Simulation summary

PBE0-D3(BJ) on r²SCAN+rVV10 geometries gives the reaction Si-Si + HCl → Si-Cl + H-Si of one molecule with one Si-Si bond in hydrogenated amorphous silicon carbide (a-SiC:H, 42 at.% H, Si₄₀C₄₄H₆₀ cell) (one 2.28 Å bond screened for low saddle-point energy, nearest neighbours 2 C plus 2 Si for the attacked Si and 3 C plus 1 Si for the leaving Si, whose remaining bonds lie 103°, 112° and 117° from this one) (remark: barely checked against measurements; the glass is a bond-switching model; other bonds change too; probably about 0.2 eV too low, to judge by coupled cluster on molecules) a TS energy (relative to the isolated molecule and bare glass) of 1.18 eV and a barrier height from the molecule's lowest-energy configuration adjacent to the bond of 1.12 eV. vdW-DF2 predicts that BuSH adsorbed on bare Cu(111) (intact molecule, surface coverage 1.14 nm^-2) (remark: the same calculation in r2SCAN+rVV10 missed its lab check) has an E_ad (negative values indicate attraction to the surface) of -0.63 eV. r2SCAN predicts that a bismuth substitutional on zirconium (Bi_Zr) in monoclinic zirconium oxide [P2₁/c] (charge state +1) (remark: such values missed their lab check, which had only other elements) has an initial-state shift in Zr 3d core-electron binding energy (ΔCEBE) from its perfect-crystal value, for a single atom 3.4 Å from the defect center of 0.16 eV, an initial-state Zr 3d core-level binding energy shift relative to the pristine crystal, averaged over 3 atoms at 3.5 Å from the defect center (lower value of 2 inequivalent site types at that distance) of 0.14 eV, an initial-state Zr 3d core-level binding energy shift relative to the pristine crystal, averaged over 2 atoms at 3.5 Å from the defect center (higher value of 2 inequivalent site types at that distance) of 0.20 eV and an initial-state shift in Zr 3d core-electron binding energy (ΔCEBE) from its perfect-crystal value, for a single atom 3.6 Å from the defect center of 0.13 eV. r2SCAN gives the F_O defect in a-In-Ga-Zn-O with a cation ratio of In:Ga:Zn = 1:1:2 (where the host O had bonds of 1.82 Å to Ga and 1.96 and 1.97 Å to Zn, Fermi level at the bottom of the conduction band, with respect to 1/2 F₂ and 1/2 O₂) (remark: a learned potential made the glass; not checked against measurements; one site in one model) a formation energy in charge state +1 of -0.87 eV. PBE0-D3(BJ) on r²SCAN+rVV10 geometries gives one Cl2 molecule in non-crystalline SiO₂ (at the minimum-energy site of one simulation cell, centre 3.34 Å from the closest atom of the guest-free glass, closest contact Cl···O = 2.79 Å) (remark: not checked against measurements; a learned potential made the glass) an energy of solution from the gas phase (negative if energetically favourable) of -0.58 eV. harmonic transition-state theory on RPBE//rev-vdW-DF2 predicts that the reaction Al(Me-amd)(C2H5)* → Al(Me-amd)* + C2H5* on Al/Ni-terminated NiAl(110) (Me-amd: N,N'-dimethylacetamidinate) has a decadic logarithm of the forward rate coefficient in s⁻¹ at 200 °C of 7.2, a decadic logarithm of the forward rate coefficient in s⁻¹ at 300 °C of 8.3, a decadic logarithm of the forward rate coefficient in s⁻¹ at 400 °C of 9.1 and a log10 of the backward rate constant in site⁻¹ s⁻¹ at 300 °C and unit coverages of 8.0. RPA@PBEsol//r²SCAN+rVV10 predicts that the reaction HF(g) → HF(surface, split or whole) on β-Si3N4(0001) with 6.0 F and 6.0 NH per nm², after adsorbing 2.7 HF per nm² (1.50 nm² cell) (remark: not checked against measurements; a rebuilt layer, which a real surface needn't reach) has a ΔE_r averaged over coverage from 0 to this value of -0.85 eV. r²SCAN+rVV10 predicts that the reaction CH3* + H* → CH4(g) (recombinative desorption) at two neighbouring rebonded atoms at a step's foot (Si-CH3 and Si-H) on otherwise clean, 2×1-reconstructed (001) face of silicon with rebonded steps of type SB (4.73 nm² simulation cell) (remark: not checked against measurements; other bonds change too; the steps were kept buckled, though a level form with spins is lower in some methods) has a desorption energy of the gas-phase product of 0.16 eV. HSE06 gives a chromium substitutional on hafnium (Cr_Hf) in monoclinic hafnium dioxide (charge 0, spin 1, about C1 symmetry, nucleus: O with 1 Cr at 1.80 Å and 2 Hf at 2.14 to 2.18 Å, 1.8 Å from the atom with the most spin) an atomic p spin population ρ_p (PAW sphere) of -0.044 electrons. rev-vdW-DF2 gives the dissociation of adsorbed HF into adsorbed F and H on W(110) (remark: this method missed its lab check) an intrinsic activation energy of the surface step, from the adsorbed reactant of 0.08 eV and an E_TS relative to the gas-phase reactant of -0.23 eV. HSE06 on r²SCAN geometries gives a Ga atom (bonded to 4 O; to 5 O without the defect; 2.32 Å from the defect) at an O vacancy (charge +2; the missing O was bonded to 3 In and 1 Ga; nearest metals In at 2.2 Å, In at 2.3 Å, Ga at 2.3 Å, In at 2.7 Å and In at 3.4 Å) in amorphous InGaZnO4 (cooled at 270 K/ps) (remark: such values missed their lab check; a learned potential made the glass; the structure isn't a minimum in HSE06) a ⁷¹Ga quadrupolar coupling constant C_Q of 24.2 MHz. ωB97X-D3(BJ) gives gaseous SiH(OEt)3 (name: triethoxysilane) a vibrational zero-point energy of 6.113 eV. ωB97X-D3(BJ) gives the gas-phase addition RuO4 + NH3 → RuO2(NH2O)(OH) a molar activation entropy from infinitely separated reactants along the singlet reaction path at 1 bar and 298 K of -134.7 J/(mol K) and a zero-point energy correction to the activation enthalpy from separated reactants (singlet pathway) of 3.6 kJ/mol. ωB97X-D3(BJ) gives gaseous RhH2Cl⁻ (doublet, anion of: chlorodihydridorhodium) an ω_1 (harmonic, 6 modes in ascending order) of 175 cm⁻¹, an ω_2 (harmonic, 6 modes in ascending order) of 260 cm⁻¹, an ω_3 (harmonic, 6 modes in ascending order) of 338 cm⁻¹, an ω_4 (harmonic, 6 modes in ascending order) of 722 cm⁻¹, an ω_5 (harmonic, 6 modes in ascending order) of 2026 cm⁻¹ and an ω_6 (harmonic, 6 modes in ascending order) of 2131 cm⁻¹. PBEsol gives Mo migration by the vacancy mechanism in MnP-type NiSi [Pnma] (path: the lowest for long-range travel along one line, on Ni's site, paired with a vacancy of Ni) (remark: a rival form or path lies close; not checked against measurements) a lowest principal value of the elastic dipole difference, saddle point minus orientation-averaged ground state (positive = expansive) of 4.0 eV, a middle eigenvalue of ΔP = P_saddle − ⟨P_ground state⟩, with ⟨ ⟩ the average over orientations (positive for lattice expansion) of 10.8 eV and a ΔP_max, largest principal elastic dipole of the transition state after subtracting the orientation-averaged ground-state dipole (positive for dilatation of the crystal) of 15.7 eV. ωB97M-V//ωB97X-D3(BJ) gives the reaction SbCl₂(NCO)(g) + e⁻ → SbCl₂⁺(g) + NCO(g) + 2e⁻ (remark: not checked against measurements) a thermochemical onset at 0 K of 11.64 eV. B2GP-PLYP-D3(BJ)//ωB97X-D3(BJ) predicts that the electron-induced dipolar dissociation of gaseous SiF₃(NiPr₂) into F⁻ and SiF₂(NiPr₂)⁺ (remark: not checked against measurements) has a thermochemical onset at 0 K of 10.36 eV. HSE06 predicts that Rh on Pt's site in free-standing monolayer 1T-PtS2 (remark: a hybrid suits the metal reservoir poorly; a lower bound, as the guest's own compounds aren't counted; not checked against measurements) has a neutral defect formation energy (Pt-rich, Rh from fcc Rh) of 0.64 eV and a neutral defect formation energy (S-rich, Rh from fcc Rh) of -0.80 eV. HSE06 gives polar orthorhombic (Pca21) HfO2 with Zr on 50% of the cation sites, with the dopants filling adjacent cation planes in turn, normal to the polar phase's b axis (stress-free, Hf16Zr16O64 cell, single domain, axis 1 the long one and 3 along the polarization as counted from fluorite) (remark: not checked against measurements) an e33 piezoelectric coefficient of -1.35 C/m², an e31 piezoelectric coefficient of -1.92 C/m², an e32 piezoelectric coefficient of -1.59 C/m², an e15 piezoelectric coefficient of -0.31 C/m² and an e24 piezoelectric coefficient of 0.58 C/m². r²SCAN+rVV10 gives a free-standing (-201) film of 8 cation layers cut from θ (C2/m) Al2O3 (indexed on a 11.8 × 2.9 × 5.6 Å cell, bare) (remark: this method missed its lab check) an interlayer relaxation between cation layers 1 and 2 relative to the bulk (numbered from the surface, averaged over both faces) of -9.0 %, an interlayer relaxation between cation layers 2 and 3 relative to the bulk (numbered from the surface, averaged over both faces) of 0.6 %, an interlayer relaxation between cation layers 3 and 4 relative to the bulk (numbered from the surface, averaged over both faces) of -1.2 % and an interlayer relaxation between cation layers 4 and 5 relative to the bulk (numbered from the surface, averaged over both faces) of 0.4 %. r²SCAN+rVV10//rev-vdW-DF2 gives the reaction hfac* → CF3C(O)CC(CF3)O* + H* on Ir(211) (hfac: hexafluoroacetylacetonate) (remark: the same calculation in rev-vdW-DF2 missed its lab check) an intrinsic activation energy of the surface step, from the adsorbed reactant of 0.81 eV. B2GP-PLYP-D3(BJ)//ωB97X-D3(BJ) predicts that gaseous InMe2(dmp) (name: (3-dimethylaminopropyl)dimethylindium (DADI)) (remark: not checked against measurements; the ion is at best metastable) has an E(neutral) − E(anion) at the rearranged anion geometry of 1.03 eV. r²SCAN+rVV10 gives polar Pca2₁ HfO₂ with cation-site fractions of 6.25% La and 3.12% Mo (σ = 0, single SQS configuration, Hf₂₉La₂MoO₆₄) an effective coordination number of O of 3.3 and an average first-shell bond length of O of 2.126 Å. HSE06 on r²SCAN+rVV10 geometries predicts that the tetragonal polymorph of HfO₂ (P42/nmc) with cerium replacing 18.8% of the host cations (σ = 0, single SQS configuration, Hf₂₆Ce₆O₆₄) (remark: not checked against measurements; the tetragonal cell is distorted, and is tetragonal only on average) has a calculated band gap (counting any defect levels) of 3.75 eV. HSE06 gives Re on W's site beside O on Se's site in free-standing monolayer 2H-WSe2 (remark: not checked against measurements) a binding energy (positive = bound) for neutral pair from neutral constituents of -0.13 eV. HSE06 on r²SCAN geometries predicts that an H atom (neighbours Zn at 1.67 Å (which has 3 O), In at 1.81 Å (5 O); nearest O at 2.48 and 2.57 Å) at interstitial H (charge -1; as H on metal; nearest metals Zn at 1.7 Å, In at 1.8 Å, Ga at 2.8 Å, In at 3.2 Å and Zn at 3.2 Å) in amorphous mixed oxide of indium, gallium and zinc in the atomic proportions 1:3:2 (remark: such values missed their lab check, which had only other elements; a learned potential made the glass; the structure isn't a minimum in HSE06; usually not the lowest form at this charge) has a ²H quadrupole coupling C_Q (eQV_zz/h) of 0.067 MHz and a η (EFG) of 0.47. harmonic transition-state theory on rev-vdW-DF2 predicts that the reaction MoO2Cl2* + Si* → MoO2Cl* + SiCl* on Mo(110) precovered with 16.9 Si per nm² (1.12 nm² cell) (remark: this method missed its lab check on clean surfaces' barriers; the surface itself rearranges) has a log10 of the backward rate constant in site⁻¹ s⁻¹ at 300 °C and unit coverages of -1.5. LAK + Landauer transport gives the bcc Ta(110) / bcc Mo(110) junction (bottom-up, ≤ 2.4% lattice strain, aligned close-packed directions) (remark: the same calculation in r2SCAN missed its lab check; an idealized interface) a specific resistance of 0.717 fΩ m², a ⟨R⟩ for electrons impinging from the bottom Ta lead of 59.0 %, an electron reflection coefficient R (mean), top Mo side incidence of 37.7 % and a Landauer–Büttiker conductance per unit area of 0.6740 ×10¹⁵ S/m². transition-state theory on r²SCAN+rVV10 gives the reaction C2H5O* + H2 → EtOH + H* at a full inhibitor layer of ethanol (bound by EtOH → C2H5O* + ½ H2; 5.7 per nm²) on bare Ru(0001) (1.57 nm² cell, gas at 10 Pa) (remark: this method missed its lab check on layers' densities and losses; a barrierless path may exist; a higher saddle may lie on the way; includes a rearrangement of the surface; the adsorbed molecule has a nearly broken bond) an activation energy for reaction out of the adsorbed state from the Arrhenius equation at 250 °C of 0.16 eV, a lg(A/s⁻¹) for the forward reaction of the adsorbed reactant, T = 250 °C of 12.5 and a log10 of the first-order rate constant for reaction of the adsorbed species, in s⁻¹, at 250 °C of 10.9. PBE0-D3(BJ)/SMD//B3LYP-D4 predicts that Si–O bond rupture in Si(OH)₂F-OH on reaction with H₃PO₄ in aqueous medium (microsolvated by 3 extra waters, 1 mol/L etchant, associative route) (remark: this method missed its lab check) has a free energy of the pre-reaction complex with respect to the isolated reactants at 25 °C of 7.0 kJ/mol, a Gibbs energy of activation Δ‡G for TS1 measured from the isolated reactants (formation of the Si-O bond, 25 °C) of 35.9 kJ/mol, a relative Gibbs energy of intermediate 1 (adduct, 25 °C, separated reactants = 0) of 21.7 kJ/mol, a ΔG(IM2) relative to isolated reactants (adduct, T = 25 °C) of 33.4 kJ/mol, a Gibbs free energy change from the isolated reactants to transition state 3 (silicon–oxygen bond scission) at 25 °C of 42.4 kJ/mol and a Gibbs free energy of the product complex relative to the separated reactants at 25 °C of 7.0 kJ/mol. r²SCAN-D4//PBE0-D3(BJ) predicts that the gas-phase reaction SiF3(NMe2) → SiHF3 + MeN=CH2 (remark: not checked against measurements) has a ΔH‡ (298 K), one step of 311.2 kJ/mol. a collision-limit estimate on CCSD(T)//PBE0-D3(BJ) gives the gas-phase reaction W(SiMe3)Cl5 → WCl5 + SiMe3 (remark: not checked against measurements; spin-orbit coupling is treated only roughly) a log10 k_∞ (s⁻¹), upper bound, 200 °C of 2.7, a log10 k_∞ (s⁻¹), upper bound, 300 °C of 5.6 and a log10 k_∞ (s⁻¹), upper bound, 400 °C of 7.5.